According to DFT-PBEsol, the band of the rock of CH2 bonded to C and N (mixed with the rock of CH3 bonded to C; the lower in wavenumber of 2 such; 3 modes per cell) at the reacting site before the step O-H* + O-Hf(NEtMe)3* → (O)2Hf(NEtMe)2* + HNEtMe (earlier: Hf(NEtMe)4 binds at O-H and loses NEtMe as HNEtMe) on amorphous SiO2 with 4.1 OH/nm² (1.5 nm² surface cell) (remark: not checked against measurements; one small patch, and a learned potential made the glass) has an IR intensity per cell with the field normal to the surface of 1.4 km/mol. According to hybrid DFT (HSE06), an O atom (bonded to 1 Si at 1.61 Å and 1 Ti at 1.88 Å with an angle of 140°; bonded to the added Ti; 0.2 Å into the amorphous SiO2 from the interface) at Ti on Hf's site (charge -1; spin moment 1 μB; at the interface) in a stack of a-HfO2/a-SiO2 stack (remark: one small model of the interface; includes a wider rearrangement of the stack) has a ground-state intrinsic atomic orbital charge q_IAO of O of -0.90 e. According to rev-vdW-DF2, the band of the antisymmetric Si-O stretch of O bonded to two Si (one mode per cell) at the reacting site after the step O-H* + SiMe3(NMe2) → O-SiMe3* + HNMe2 on dimerized Si(100)-(2×1) slab with one Si–OH and one Si–H bond per dimer (all Si–OH on the same side of the row) (1.2 nm² surface cell) (remark: not checked against measurements; the product may have lower forms) has an IR intensity per cell with the field normal to the surface of 210 km/mol. According to r2SCAN+rVV10, La_Ba at the 180° (100) domain wall in tetragonal BaTiO3 (epitaxially strained to SrTiO3 (a and b fixed), charge state q = +1, defect at fractional coordinates (0, 0, 0) of the non-polar parent cell, one defect per 65 Å² of wall) has a distance from La to its nearest bonded neighbour at the lowest-energy domain-wall site of 2.57 Å, a QB(La), lowest-energy site at the wall of 2.18 e, a shortest bond length of La in the energetically favored domain of 2.57 Å and an AIM charge of La (Bader partitioning) in the domain of lowest energy of 2.18 e. According to rev-vdW-DF2, dissociation of adsorbed COH into CO* and H* on Si-terminated CoSi2(111) (remark: not checked against measurements) has a reaction energy with each species adsorbed separately of -1.36 eV. At the LAK on r2SCAN geometries level, an H atom (neighbours In at 1.79 Å (which has 3 O), Ga at 1.95 Å (4 O); nearest O at 2.27 and 2.58 Å) at an O vacancy holding one H (charge -1; as H on metal; the missing O was bonded to 3 In; nearest metals In at 1.9 Å, In at 1.9 Å, In at 2.0 Å, Zn at 2.9 Å and Ga at 3.5 Å) in amorphous InGaZnO4 (cooled at 3 K/ps) (remark: such values missed their lab check, which had only other elements; a learned potential made the glass; metals trap two of the electrons, and in HSE06 such forms are almost never as stable as charge +1; includes a lasting rearrangement of the glass) shows a quadrupolar coupling C_Q(²H) of 0.054 MHz and a ηQ of 0.31. According to harmonic transition-state theory on optB88-vdW//rev-vdW-DF2, the loss of one Cl atom from adsorbed SiHCl3 to the Rh(211) surface, leaving SiHCl2* and Cl* (remark: the same calculation in rev-vdW-DF2 missed its lab check on barriers; it probably has a faster way to split; the saddle is mainly another motion than the bond's breaking; further bonds break past the saddle) has a log₁₀ of the forward rate constant kf (s⁻¹) at 200 °C of 12.1, a log₁₀ of the forward rate constant kf (s⁻¹) at 300 °C of 12.2, a log₁₀ of the forward rate constant kf (s⁻¹) at 400 °C of 12.3, a log10 kb (s⁻¹ per site, unit coverages) at 300 °C of -3.5 and a log10 of the reaction probability per incident gas molecule at 300 °C of 0.0. According to ωB97M-V//r2SCAN+rVV10, HNMe2 adsorbed on fluorinated monoclinic ZrO2(-111), with 18.0 F per nm² (adsorbed as the whole molecule, 0.75 per square nanometre) (remark: not checked against measurements; the surface is metastable, as it has a lower form; a bond of the surface opens) has an energy of adsorption, negative when adsorption is favorable of -1.44 eV. According to r2SCAN-D4//ωB97X-D3(BJ), the gas-phase bond fission of RuH2F yielding RuHF + H (remark: not checked against measurements; a species has a lower, rearranged form; a ground state's spin is unsure) has a BDE(0 K) of 2.47 eV. According to HSE06 ΔSCF on r2SCAN geometries, an O atom (neighbours Ga at 1.81 Å (which has 4 O), Ga at 1.92 Å (3 O), In at 2.12 Å (5 O); 2.17 Å from the defect) at an O vacancy (charge 0; the missing O was bonded to 4 Ga; nearest metals Ga at 1.3 Å, Ga at 1.6 Å, Ga at 2.3 Å, Ga at 2.3 Å and Ga at 3.4 Å) in a-InGaO (In:Ga = 1:5) (remark: not checked against measurements; a learned potential made the glass) has an EB(O 1s) − ⟨EB(O 1s, defect-free film)⟩ of -0.02 eV. At the transition-state theory on ωB97M-V//r2SCAN+rVV10 level, the reaction C4H10O3P* + H2 → BuPO3H2 + H* at a full inhibitor layer of butylphosphonic acid (bound by BuPO3H2 + OH* → PC4H10O3* + H2O; 3.3 per nm²) on amorphous HfO2 with 6.7 OH/nm² (1.19 nm² supercell, gas pressure 10 Pa) (remark: r2SCAN+rVV10 missed its lab check on layers' densities and losses; one patch of a glass that a learned potential made; the loss may only thin the layer) shows a base-10 logarithm of the per-site net rate in s⁻¹ at 150 °C, assuming no competing reactions of -35.1, a base-10 logarithm of the per-site net rate in s⁻¹ at 250 °C, assuming no competing reactions of -26.4, a base-10 logarithm of the per-site net rate in s⁻¹ at 350 °C, assuming no competing reactions of -20.5 and a base-10 logarithm of the per-site net rate in s⁻¹ at 450 °C, assuming no competing reactions of -16.2. At the r2SCAN-D4//ωB97X-D3(BJ) level, the gas-phase dissociative ionization e⁻ + TaCl5(NCMe) → TaCl5 + MeCN⁺ + 2 e⁻ (NCMe: acetonitrile) (remark: not checked against measurements) shows a 0 K thermochemical threshold energy of 12.53 eV. According to r2SCAN on r2SCAN+rVV10 geometries, one N2 molecule in non-crystalline sp² BN (most stable site in a single supercell, center 2.74 Å from the nearest unperturbed host atom, shortest guest–host distance d(N–B) = 2.82 Å) (remark: not checked against measurements; the glass is a bond-switching model; for the intact gas, which may also react with the glass) has an energy of solution from the gas phase (negative if energetically favourable) of 0.37 eV. According to optB88-vdW//rev-vdW-DF2, NH2NH on Mo(110) in the presence of preadsorbed Cp (2.3 × 10¹⁴ cm⁻²) (supercell area of 1.75 nm²) (remark: the same calculation in rev-vdW-DF2 missed its lab check on clean surfaces; the clean surface's cell may differ in width) has a change in adsorbate binding energy from the clean surface (positive = weakened, negative = strengthened) of 0.25 eV. At the B3LYP-D4/C-PCM with 12 explicit outer waters level, the [Bi(NH3)6(H2O)2]3+ cation in aqueous media (dodecahedral ligand environment, total spin 0) shows a mean bismuth–ammonia bond length of 2.563 Å, a Bi–water bond distance (avg.) of 2.819 Å, a count of donated hydrogen bonds to outer-sphere water of 12 and a number of H-bonds accepted by the solute from the outer waters of 2. According to DFT (r2SCAN), F_O in rhombohedral TiBaO3 has a shortest F–Ti separation, defect charge +1 of 2.20 Å, a F off-site displacement, q = +1 of 0.05 Å, a shortest F–Ti separation, defect charge 0 of 2.15 Å and a F off-site displacement, q = 0 of 0.01 Å.